Crystal  Space group  Case  Functional  Remark  Result
Nb2Mn2Al  C2/m  -  PBEsol  the magnetic order is undecided  net moment 0.00 μB per atom
MgMnN2  No. 166  spin-restricted  r2SCAN  -  density 5.16 g/cm³; cohesive energy 4.05 eV/atom; states at Fermi level 1.439 per eV per atom